Simulation summary

monoclinic CrSeBr (C2/m, monoclinic), 120° spiral magnetic order / rVV10 / net moment 0.00 μB per atom
orthorhombic SrZnF$_4$ (Cmcm, orthorhombic) / GLLB-SC / theoretical band gap 7.97 eV
BaPb2Hf3O9 (Cmmm) / HSE06 hybrid DFT / energy of formation -2.94 eV per atom
tetragonal La$_2$YO$_2$ (I4/mmm, tetragonal), [100] axis strained uniaxially by +3.6% / DFT (PBEsol) / density of states within about 0.2 eV of the Fermi level 1.529 states/eV per atom / energy relative to the unstrained cell 8.105 meV/atom / uniaxial stress, positive in tension 2.447 GPa
trigonal WSi$_7$C$_8$ (P3m1, trigonal) / DFT-LDA (remark: doubtful: it includes the strain energy of another functional's geometry) / energy of formation -0.11 eV per atom
C20H10N4O2 (P-1), at 3 GPa / r²SCAN+rVV10 / hole mass (harmonic mean over directions) 2.406 m_e
orthorhombic TaNiSi$_3$ (Cmmm, orthorhombic) / r²SCAN+rVV10 / energy of formation -0.18 eV per atom
monoclinic Hf$_2$VSe$_4$Te$_2$ (Cm, monoclinic) / r²SCAN+D3(BJ) / energy of formation -1.13 eV per atom